First-principles data

monoclinic BaO6PbZr2 (Cm)
functional: LDA
remark: doubtful: it includes the strain energy of another functional's geometry
formation energy: -3.20 eV/atom

trigonal ordered Mg0.5Cd1.5SnO3 (P3m1)
functional: LDA
remark: doubtful: it includes the strain energy of another functional's geometry
formation energy: -1.38 eV/atom

Sn2FeNbO6 (P4/mmm)
functional: r²SCAN
remark: doubtful: it includes the strain energy of another functional's geometry
formation energy: -1.74 eV/atom

TiNb7N8 (P2/m)
functional: LDA
formation energy: -1.75 eV/atom

tetragonal O9Pb3Ti2Zr (P4mm)
functional: PBEsol
formation energy: -2.42 eV/atom

orthorhombic AlGaPbTe4 (I222)
functional: MACE-MPA-0 (machine-learned potential)
formation energy: -0.38 eV/atom

orthorhombic ordered Zr0.5Ti0.5Si (Pmmn)
functional: RPBE
formation energy: -0.53 eV/atom

WSeO6 (P4cc)
functional: PW91
remark: doubtful: it includes the strain energy of another functional's geometry
formation energy: -0.82 eV/atom

tetragonal ordered In0.5Al0.5N (I-42d)
functional: PBEsol+D3(BJ)
remark: doubtful: it includes the strain energy of another functional's geometry
formation energy: -0.92 eV/atom

tetragonal O2SnZn (P4mm)
functional: PBE+D3(BJ)
formation energy: -1.13 eV/atom

rhombohedral NbO4Ti (R-3m)
functional: PBE
formation energy: -2.59 eV/atom

A15 IrMo3
functional: LDA
remark: doubtful: it includes the strain energy of another functional's geometry
formation energy: -0.10 eV/atom

orthorhombic InNa3O2 (Pmmm)
functional: r²SCAN
formation energy: -1.03 eV/atom

orthorhombic HfSi4V3 (Pmm2)
functional: PET-OMAD-S (machine-learned potential)
formation energy: -0.38 eV/atom

monoclinic LuO7ScSi2 (C2/m), ordered, space group C2, 67% unlike pairs
functional: SevenNet-0 (machine-learned potential)
formation energy: -3.26 eV/atom

cubic Ga2IrLi (Fm-3m)
functional: PBEsol
formation energy: -0.50 eV/atom